Calculations on HfI4 adsorbed on a full inhibitor layer of trimethoxy(propyl)silane (bound by Si(nPr)(OMe)3 + H* → SiC5H13O2* + CH4O; 2.8 per nm²), less one molecule per cell, on OH-terminated amorphous SiO2 (4.1 OH nm⁻²) (lateral cell area: 1.45 nm²) with optB88-vdW//r2SCAN+rVV10 (remark: not checked against measurements; one patch of a glass that a learned potential made; the slab has a lower form) yield a molecular adsorption energy (negative if bound) of -1.41 eV.

With HSE06-D3(BJ)//r2SCAN+rVV10 with a CCSD(T) cluster correction, we obtain for the etch step (*Si)SiH2Cl + HF(g) + H2O(g) → *SiH + H2O(g) + SiH2ClF(g) (HF breaking the last Si-Si back bond, with H2O as the proton's relay) on H-Si(111) surface with each top Si atom singly terminated (periodic slab with a lateral area of 1.15 nm²) (remark: not checked against measurements) a co-adsorption energy of both molecules before reaction (negative if bound) of -0.60 eV, a reaction energy (from the separated reactants to the separated products) of -1.02 eV, a reaction energy (from the separated reactants to the adsorbed products, before desorption) of -1.47 eV and a desorption energy of both gaseous products of 0.45 eV.

With r2SCAN+rVV10, we obtain for trichloro(cyclopentadienyl)hafnium adsorbed on bare (001) face of TiSi2 in the C54 structure (Strukturbericht notation) (lateral cell area: 1.57 nm²) (remark: not checked against measurements; includes a rearrangement of the surface; the slab has a lower form) a molecular adsorption energy (negative if bound) of -3.00 eV.

With LAK + defect scattering theory, we obtain for off-center P on Ti's site in TiSi (Pnma) (remark: not checked against measurements; only the initial slope, as a whole at.% may add far less) a residual resistivity in the dilute limit (averaged over directions) of 42.6 μΩ cm per at.%.

Calculations on Fe_Hf in m-HfO2 (spin-polarized, total moment 5 μB at charge state -1 and 4 μB at charge state -2) with HISS (remark: the host also self-traps holes; such barriers missed their lab check, and real ones can be far lower) yield a classical capture barrier from the configuration-coordinate curves (hole capture at charge -2) of 2.08 eV and a Marcus capture barrier (hole capture at charge -2) of 1.87 eV.

With r2SCAN, we obtain for an O atom (bonded to 1 In, 1 Ga and 2 Zn; 2.99 Å from the defect) at an O vacancy holding one H (charge -1; as H on metal; the missing O was bonded to 1 In, 1 Ga and 1 Zn; nearest metals Ga at 2.0 Å, In at 2.1 Å, Zn at 2.4 Å, In at 3.2 Å and Zn at 3.5 Å) in amorphous multicomponent oxide with In, Ga and Zn cations in a mole ratio of 1:1:4 (remark: such values missed their lab check; a learned potential made the glass; it may ionize in a larger cell; metals trap two of the electrons, and in HSE06 such forms are almost never as stable as charge +1) a quadrupole coupling C_Q of ¹⁷O of -1.85 MHz and a field-gradient asymmetry η of 0.82.

With RPBE ΔSCF on r2SCAN+rVV10 geometries, we obtain for a C atom (bonded to 3 H and C; one of 2 alike) of intact adsorbed acetone on bare RuAl(110) (coverage 1.00 per nm²) (remark: not checked against measurements) a core-level C 1s binding-energy shift (relative to C bonded to 3 H and C in gaseous acetone, after adding the adsorbate-free surface's work function) of -1.94 eV.

Calculations on the aqueous cleavage of the Ga-O bond of Ga(OH)F(H2O)-OGa(OH)2(H2O) (a cluster model of Ga2O3) by H3PO4 (3 further explicit waters, etchant at 1 mol/L, a path on which the metal first binds the new group) with PBE0-D3(BJ)/SMD//B3LYP-D4 (remark: this method missed its lab check; includes the metal's uptake of water; the metal may hold too few waters; forms with a further bridge, which can be much lower, were left out) yield a Gibbs energy of the reactant complex relative to the separated reactants (25 °C) of -17.9 kJ/mol, a Gibbs energy of the first transition state relative to the separated reactants (Ga-O forms and H transfer, 25 °C) of 3.1 kJ/mol, a Gibbs energy of the intermediate relative to the separated reactants (with the bond whole and a new group other than water on the metal, 25 °C) of -52.7 kJ/mol, a Gibbs energy of the second transition state relative to the separated reactants (Ga-O breaks, 25 °C) of -9.2 kJ/mol and a Gibbs energy of the product complex relative to the separated reactants (25 °C) of -27.6 kJ/mol.

Calculations on Zr_Li in ferroelectric LiNbO3 with DD-RSH-CAM yield a zero phonon line (hole capture at charge +2) of 5.00 eV, a relaxation energy (hole capture at charge +2) of 0.80 eV, a mean phonon energy (hole capture at charge +2) of 96 meV, a lower bound on the Huang Rhys factor (hole capture at charge +2) of 8.3, a classical barrier to nonradiative capture (hole capture at charge +2) of 5.50 eV and an emission peak if radiative (hole capture at charge +2) of 4.20 eV.

Calculations on an O atom (bonded to 1 In, 1 Ga and 1 Zn; 2.24 Å from the defect) at interstitial H (charge -1; as a hydroxyl; nearest metals In at 2.5 Å, In at 2.7 Å, Ga at 2.9 Å, In at 3.0 Å and Ga at 3.0 Å) in underdense amorphous InGaZnO4 of density 5.53 g/cm³ with HSE06 on r2SCAN geometries (remark: such values missed their lab check; a learned potential made the glass; it may ionize in a larger cell; metals trap two of the electrons, and in HSE06 such forms are almost never as stable as charge +1) yield a quadrupole coupling C_Q of ¹⁷O of 5.73 MHz.

With RPBE ΔSCF on r2SCAN+rVV10 geometries, we obtain for a Cl atom (bonded to 3 Ru of the surface; one of 2 alike) of reacted SiCl4 (split into Cl2Si (on O and Ru) and 2 × Cl (on Ru)) on Ru(0001) surface with a 1/4 ML p(2×2) oxygen adlayer in hcp hollow sites (at a coverage of 0.99/nm²) (remark: not checked against measurements; other products may be lower) a core-level Cl 2p3/2 binding-energy shift (relative to Cl bonded to Si in gaseous SiCl4, after adding the adsorbate-free surface's work function) of -3.06 eV.

Calculations on the reaction Cu(hfac)2* → Cu(CF3C(O)CC(CF3)O)(hfac)* + H* on Al-terminated θ-CuAl2(001) precovered with 3.8 CH3 per nm² (1.83 nm² cell, hfac: hexafluoroacetylacetonate) with rev-vdW-DF2 (remark: this method missed its lab check on clean surfaces' barriers; the surface itself rearranges; the search may have missed a lower arrangement of the layer; it binds differently on the clean surface) yield an energy of the transition state less that on the clean surface, both relative to the gas of 0.72 eV.

Calculations on an As dangling bond (backed by one As, one Ga and one In) with added H near the interface of Al2O3 on As-terminated In0.5Ga0.5As(001) (0.9 Å deep in In0.5Ga0.5As, interface 1, top As-terminated In0.5Ga0.5As(001)/Al2O3 interface) with HSE06 (remark: one site in one model; one charge is only metastable; a lower structure may be missing; includes a wider rearrangement of the stack; the defect moves or rebonds away from this site; this method missed its lab check) yield a transition level above valence band of In0.5Ga0.5As (0/-2) of 0.61 eV.

Calculations on CH3C(CH3)O* on Ir(111) with rev-vdW-DF2 (remark: this method missed its lab check) yield an adsorption energy (negative if bound) of -0.82 eV and a formation energy (against CH4(g), H2O(g) and H2(g)) of 2.05 eV.

Calculations on an ordered substitutional alloy with Sc occupying 1/4 of the Al sites in AlN (P63mc) (wurtzite phase, neutral P3m1 Al3ScN4 cell with complete (0001) layers of Sc, sheared on the (10-10) plane in the [-12-10] direction, remaining stresses relaxed to zero) with r2SCAN yield a strain normal to the plane (at 1.4% shear strain) of 0.0 %, a strain normal to the plane (at 3.5% shear strain) of 0.1 %, a strain normal to the plane (at 7% shear strain) of 0.5 %, a strain normal to the plane (at 10.5% shear strain) of 1.1 %, a strain normal to the plane (at 14% shear strain) of 1.8 % and a strain normal to the plane (at 17.5% shear strain) of 2.6 %.

With DD-r2SCAN, we obtain for Os on Si's site in β-Si3N4 (P63/m) (in its lowest form at each charge) (remark: the supercell may bias an open shell's anisotropy; not checked against measurements) a slope of the formation energy with tensile biaxial strain in the (001) plane (charge +1, Fermi level at the valence band top) of -129 meV/%, a slope of the formation energy with tensile strain under uniaxial stress along [100] (charge +1, Fermi level at the valence band top, minimum over orientations) of -84 meV/% and a slope of the formation energy with tensile strain under uniaxial stress along [100] (charge +1, Fermi level at the valence band top, maximum over orientations) of 21 meV/%.

With transition-state theory on optB88-vdW//r2SCAN+rVV10, we obtain for H2 adsorbed on a full inhibitor layer of acetylacetone (enol) (bound by Hacac + OH* → C5H7O2* + H2O; 2.8 per nm²) on OH-terminated wz-CoO(0001), 5.7 bridge-bonded OH per nm², a model for cobalt's native oxide (lateral cell area: 1.40 nm²) (remark: r2SCAN+rVV10 missed its lab check on layers' densities and losses; this method nearly closes the oxide's gap) a log10 of the rate constant of molecular desorption in s⁻¹ (150 °C) of 12.9, a log10 of the rate constant of molecular desorption in s⁻¹ (250 °C) of 13.0, a log10 of the rate constant of molecular desorption in s⁻¹ (350 °C) of 13.1 and a log10 of the rate constant of molecular desorption in s⁻¹ (450 °C) of 13.1.

Calculations on single Cd atom on defective monolayer h-BN (free-standing, single N vacancy) with r2SCAN+rVV10 (remark: not checked against measurements) yield a barrier to pass through the sheet from where it lands (from above) of 4.67 eV and a barrier to pass through the sheet from where it lands (from below) of 4.67 eV.

With transition-state theory on optB88-vdW//r2SCAN+rVV10, we obtain for the reaction RuO4 → RuO4* (between the inhibitors) at a full inhibitor layer of benzotriazole (bound by benzotriazole → C6H4N3* + ½ H2; 4.7 per nm²), less one molecule per cell, on clean Cu(111) surface (at a gas pressure of 10 Pa, in a 1.48 nm² simulation cell) (remark: not checked against measurements; from a constrained structure, not a true saddle; the adsorbed precursor is ionized, so this holds only at about one per cell; the inhibitors move aside, over an unknown barrier; the top may be a constrained point on the way into the layer; with estimated vibrations) a log10 of the net rate per site in s⁻¹, ignoring competing reactions (150 °C) of 4.1, a log10 of the net rate per site in s⁻¹, ignoring competing reactions (250 °C) of 3.6 and a log10 of the net rate per site in s⁻¹, ignoring competing reactions (350 °C) of 3.2.

With RPBE, we obtain for Ag6 cluster on Al(111) (no reaction with the surface) (remark: the same calculation in r2SCAN+rVV10 missed its lab check; a larger cell may hold a lower, longer shape) an energy of the heaped or upright form less the flat-lying form of 0.31 eV.

Calculations on a Ga atom (bonded to 5 O; 2.50 Å from the defect) at interstitial H (charge -1; as a hydroxyl; nearest metals Ga at 2.5 Å, Ga at 2.5 Å, Ga at 2.5 Å, In at 2.5 Å and Ga at 3.1 Å) in amorphous In-Ga oxide (In:Ga = 1:1) with r2SCAN (remark: not checked against measurements; a learned potential made the glass; metals trap two of the electrons, and in HSE06 such forms are almost never as stable as charge +1; includes a lasting rearrangement of the glass; without the cell's charged background, about 0.2 eV higher per unit of positive charge; with the core hole its sign may differ) yield an initial-state Ga 1s binding-energy shift (relative to its element's mean in the defect-free film) of -0.12 eV and an initial-state Ga 1s binding-energy shift (relative to the same atom without the defect) of 0.15 eV.

Calculations on substitutional N at the O site in a-InGaZnO with In:Ga:Zn = 10:1:1 (charge -1, as a nitride ion, with N bonded to Ga at 1.84 Å, Zn at 1.95 Å, In at 2.21 Å, In at 2.33 Å) with r2SCAN (remark: a learned potential made the glass) yield a highest harmonic wavenumber of the defect's atoms, with the host held of 759 cm-1 and a Bader charge of that N of -1.55 e.

Calculations on the gas-phase dissociation TaH2Cl3⁻ → TaH2Cl2 + Cl⁻ with ωB97M-V//ωB97X-D3(BJ) (remark: not checked against measurements) yield a dissociation energy at 0 K of 2.43 eV.

Calculations on the gas-phase electron-impact dissociative ionization e + HfHCl3 → HfCl3⁺ + H + 2e with CCSD(T)//ωB97X-D3(BJ) (remark: not checked against measurements) yield a thermochemical threshold energy at 0 K of 11.05 eV.